[WC] MgHgS2 (R-3m), (11-20) surface, 3.9 Å film: γ_surf = 0.3 J/m^2
[PBEsol] Ga4Al2AsSb5 (P1), In substituting for Ga (next to 4 Sb), 1 in 12: substitution energy = 0.2 eV
[r²SCAN] InGa7PSb7 (Cm), neutral Ga vacancy (site 7 of 7), 32-atom cell: average outward movement of the atoms coordinating the defect site = -0.245 Å, maximum host-atom displacement = 0.307 Å
[r²SCAN] monoclinic V2Se3 (010) surface (Cm), 5.2 Å film (remark: doubtful: the reference from which the result counts may be unsound): γ_surf = 0.0 J/m^2